First-principles data

Calculations on W2MoO9 (P4/mmm, No. 123) with PBE yield a mean density of states in a window of roughly ±0.4 eV centred on EF of 0.092 states/eV per atom. Calculations on WMo3SeTe7 (Pm, No. 6) (+0.8% (001) biaxial strain) with vdW-DF2 yield a mean density of states in a window of roughly ±0.4 eV centred on EF of 0.353 states/eV per atom. With LDA, we obtain for CrN (I4/mmm, No. 139) (uniaxially strained by +2% along [001]) (remark: doubtful) a mean density of states in a window of roughly ±0.4 eV centred on EF of 0.777 states/eV per atom. With vdW-DF-C09, we obtain for Au2Ag3In5Sn2 (Cm, No. 8) ((001) in-plane biaxial strain of +2%, no out-of-plane cell relaxation) a mean density of states in a window of roughly ±0.4 eV centred on EF of 0.370 states/eV per atom. Calculations on RuRhCo2Al4 (Pmm2, No. 25) (uniaxially strained by +1.6% along [010]) with PBEsol yield a mean density of states in a window of roughly ±0.4 eV centred on EF of 0.410 states/eV per atom, a strain energy of 2.982 meV/atom and an axial stress under uniaxial loading (tensile positive) of 4.926 GPa. Calculations on HfIr3Rh3As4 (Amm2, No. 38) ((100) in-plane biaxial strain of +2%, no out-of-plane cell relaxation) with rev-vdW-DF2 yield a mean density of states in a window of roughly ±0.4 eV centred on EF of 0.535 states/eV per atom, a strain energy of 14.40 meV/atom and a mean biaxial stress (tension positive) of 6.800 GPa. Calculations on CaAgIn10 (P6/mmm) with PBE yield a mean density of states in a window of roughly ±0.4 eV centred on EF of 0.478 states/eV per atom. With LDA (VWN), we obtain for Nb6CP5 (P2/m) (remark: doubtful: the average over energy may be far from the value at the Fermi level itself, and can even change the other way) a mean density of states in a window of roughly ±0.4 eV centred on EF of 0.583 states/eV per atom.